First-principles data

Within r²SCAN, B on Si's site next to Zn on Si's site in diamond cubic Si [Fd-3m] (in its lowest form at each charge) (remark: the pair may not be bound) is found to have an algebraically smallest eigenvalue of Pij, the elastic dipole tensor, in the -2 charge state with EF at the valence-band edge (positive if the crystal expands) of -11.4 eV, an intermediate principal value of the elastic dipole tensor (positive = expansive) for charge state -2, Fermi level at the VBM of -6.9 eV and a maximum eigenvalue of the elastic dipole tensor Pij for q = -2 and EF = E_VBM (positive = expansive) of -6.9 eV.

Ga at an interstitial site in monoclinic ZrO2 (lowest-energy state along the hop path) was studied in r²SCAN (remark: a rival form or path lies close; not checked against measurements), where its algebraically smallest eigenvalue of Pij, the elastic dipole tensor, in the +1 charge state with EF at the valence-band edge (positive if the crystal expands) equals 7.9 eV, its intermediate principal value of the elastic dipole tensor (positive = expansive) for charge state +1, Fermi level at the VBM equals 16.1 eV and its maximum eigenvalue of the elastic dipole tensor Pij for q = +1 and EF = E_VBM (positive = expansive) equals 19.3 eV.